* GaAlO3 (space group R32), biaxially strained by +0.5% in the (0001) plane: DFT-LDA energy relative to the unstrained cell 0.762 meV/atom, mean in-plane stress, positive in tension 2.705 GPa
* SnSi2O6 (space group C222), uniaxial [010] strain of -1.2%: DFT (PBEsol) energy relative to the unstrained cell 0.423 meV/atom, uniaxial stress, positive in tension -0.544 GPa
* alpha-quartz SiO2, biaxially strained by +2.4% in the (0001) plane: Tersoff (force field) energy relative to the unstrained cell 5.056 meV/atom, mean in-plane stress, positive in tension 2.488 GPa
* Pb2HfTiO6 (space group Pmm2), uniaxial [010] strain of +2%: SevenNet-l3i5 (machine-learned potential) energy relative to the unstrained cell 2.955 meV/atom, uniaxial stress, positive in tension 3.426 GPa